Computed values

Calculations on Ba₂HfZrO₆ (Fm3̄m) with DFT-PBEsol yield a bulk modulus K of 166 GPa.
Calculations on CoSbSe (Pbca) with DFT-r2SCAN yield a bulk modulus K of 112 GPa.
Calculations on BaLaNbVO₆ (C2/m) with DFT-r2SCAN yield a bulk modulus K of 159 GPa.
Calculations on Ca2Y3Te4Cl2 (P-3m1) with r²SCAN+rVV10 yield a bulk modulus K of 40 GPa.